Computed values

When a sheet of Sb<sub>2</sub>Te<sub>3</sub> (antimony telluride) is calculated with PBE+D3, the calculated band gap is 0.77 eV.